Simulation summary

PBEsol on rescaled r2SCAN geometries gives cleavage along a (111) plane decorated with H interstitials in Ir (No. 225) (31.27 H per nm² or 2 per primitive cell of the plane, neutral cell, cut between atomic planes 2.22 Å apart) (remark: not checked against measurements; the guests by themselves already part the crystal) a rigid ΔW_sep per H atom (doped minus pure crystal) of -1.05 eV, a critical stress σc for rigid cleavage, estimated at the r²SCAN peak-stress opening of 1.06 GPa and an estimated change in peak cohesive stress (σ_max − σ_max,pure)/σ_max,pure at the r2SCAN peak-traction opening of -97.7 %.